Compound	Space group	Functional	Result
BiCdO3	R3	DFT (r2SCAN)	closest Bi–O contact distance 2.12 Å; closest Cd–O contact distance 2.22 Å
Rb2CeP2S7	C2	r2SCAN+rVV10	closest P–S contact distance 2.00 Å; closest Ce–S contact distance 2.91 Å; closest Rb–S contact distance 3.25 Å
Tl6SeBr2Cl2	C2/m	r2SCAN+rVV10	closest Tl–Se contact distance 2.98 Å; closest Tl–Cl contact distance 3.02 Å; closest Tl–Br contact distance 3.13 Å
Y2ScMg8	C2/m	DFT (r2SCAN)	nearest-neighbour spacing d(Mg–Mg) 3.01 Å; closest Sc–Mg contact distance 3.03 Å; closest Y–Mg contact distance 3.25 Å
Pd5Pt2Cu	Immm	DFT (r2SCAN)	closest Pd–Cu contact distance 2.74 Å; nearest-neighbour spacing d(Pd–Pd) 2.74 Å; closest Pd–Pt contact distance 2.74 Å
MgVP2O7	P21/c	r2SCAN+U	closest P–O contact distance 1.50 Å; closest Mg–O contact distance 1.96 Å; closest V–O contact distance 2.12 Å
Au5Zn2Al	Pbam	DFT (r2SCAN)	closest Au–Al contact distance 2.61 Å; closest Au–Zn contact distance 2.72 Å
Pd4Au3Al2	C2/m	DFT (r2SCAN)	closest Pd–Al contact distance 2.55 Å; closest Pd–Au contact distance 2.71 Å; nearest-neighbour spacing d(Au–Au) 2.74 Å
MgAg6	R-3m	DFT (r2SCAN)	nearest-neighbour spacing d(Ag–Ag) 2.82 Å; closest Mg–Ag contact distance 2.83 Å
Sr8Mg2Ga	C2/m	DFT (r2SCAN)	closest Sr–Ga contact distance 3.32 Å; closest Sr–Mg contact distance 3.54 Å
Au2In3Al	P-4m2	DFT (r2SCAN)	closest Au–Al contact distance 2.72 Å; closest Au–In contact distance 2.72 Å
YPd9Bi2	P4/mmm	DFT (r2SCAN)	nearest-neighbour spacing d(Pd–Pd) 2.86 Å; closest Pd–Bi contact distance 2.88 Å; closest Y–Pd contact distance 2.90 Å
FrTlI2	R-3m	r2SCAN+rVV10	closest Tl–I contact distance 3.53 Å; closest Fr–I contact distance 3.86 Å
Ti7Pd	I4/mmm	DFT (r2SCAN)	nearest-neighbour spacing d(Ti–Ti) 2.78 Å; closest Ti–Pd contact distance 2.79 Å
SrAuSb	P63/mmc	r2SCAN+rVV10	closest Au–Sb contact distance 2.71 Å; closest Sr–Au contact distance 3.47 Å
Nb3CoAl3Si2	P-62m	DFT (r2SCAN)	closest Co–Al contact distance 2.38 Å; closest Al–Si contact distance 2.53 Å; closest Nb–Si contact distance 2.66 Å
Ba2LaFe2O7	I4/mmm	r2SCAN+U	closest Fe–O contact distance 1.95 Å; closest La–O contact distance 2.68 Å; closest Ba–O contact distance 2.75 Å
EuHfS3	Pnma	DFT (r2SCAN)	closest Hf–S contact distance 2.52 Å; closest Eu–S contact distance 2.89 Å
Sc2NiCuGa4	Amm2	DFT (r2SCAN)	closest Ni–Ga contact distance 2.44 Å; closest Cu–Ga contact distance 2.47 Å; closest Sc–Ni contact distance 2.69 Å; closest Sc–Cu contact distance 2.72 Å
EuPtH6	R-3m	DFT (r2SCAN)	closest Pt–H contact distance 1.63 Å; closest Eu–H contact distance 2.63 Å
C10H22MnN4O16P4	P-1	r2SCAN+U+rVV10	closest H–O contact distance 0.97 Å; closest N–H contact distance 1.04 Å; closest H–C contact distance 1.07 Å; closest N–C contact distance 1.33 Å; closest C–O contact distance 1.43 Å; closest P–O contact distance 1.50 Å
KSeO2Cl	P21/m	DFT (r2SCAN)	closest Se–O contact distance 1.64 Å; closest Se–Cl contact distance 2.55 Å; closest K–O contact distance 2.84 Å
Sr2NiSn3	Fmmm	DFT (r2SCAN)	closest Ni–Sn contact distance 2.46 Å; closest Sr–Sn contact distance 3.51 Å
La5Ni2	C2/c	DFT (r2SCAN)	closest La–Ni contact distance 2.78 Å